DFT-HSE06 run on Cu6ZnO8 (space group I4/mmm) finished: density of states within about 0.4 eV of the Fermi level = 0.354 states/eV per atom
DFT-HSE06 run on ScZrGa4 (space group F-43m), W_Zr, 1 in 4 finished: density of states within about 0.4 eV of the Fermi level = 0.283 states/eV per atom
r2SCAN+rVV10 run on Zr3PdNi3As4 (space group Pm), neutral Pd_Ni (11-fold site), 33-atom cell finished: density of states within about 0.4 eV of the Fermi level = 0.336 states/eV per atom
DFT-HSE06 run on Ag2Cu2AlInGa2Se4Te4 (space group C2) finished: formation energy = -0.51 eV/atom